DFT-r2SCAN predicts that an In atom (bonded to 4 O and 1 H; to 5 O without the defect; 2.06 Å from the defect) at an O vacancy holding one H (charge +1; as H on metal; the missing O was bonded to 1 In, 1 Ga and 2 Zn; nearest metals Zn at 1.8 Å, In at 2.2 Å, Zn at 2.3 Å, Zn at 3.0 Å and Ga at 3.1 Å) in amorphous InGaZnO4 quenched at 3 K/ps (remark: not checked against measurements; a learned potential made the glass; without the cell's charged background, about 0.2 eV higher per unit of positive charge; with the core hole its sign may differ) has an In 1s binding energy shift without final-state effects, relative to the In average in the defect-free film of 0.07 eV and an initial-state indium 1s core-electron binding energy minus that of the same atom without the defect of 0.30 eV.